Calculated properties

ωB97M-V/SMD//B3LYP-D4 with no outer waters run on aqueous [Pt(NH3)3(H2O)]²⁺, square planar, singlet finished: lowest Wiberg bond order from Pt to ammonia = 0.43, highest Wiberg bond order from Pt to ammonia = 0.51, Pt–O(H2O) WBI = 0.30